Simulation summary

| compound | symmetry | functional | computed minimum direct band gap [eV] |
|---|---|---|---|
| KBe2H5 | P6mm | HSE06 | 4.71 |